Compound	System	Method	Remark	Reaction energy for separately adsorbed reactants and products [eV]
conversion of adsorbed BH3 to adsorbed BH2 plus adsorbed hydrogen on Ir(111) covered beforehand by 1.9 hfac per nm²	1.61 nm² cell, hfac: hexafluoroacetylacetonate	optB88-vdW//rev-vdW-DF2	not checked against measurements	0.04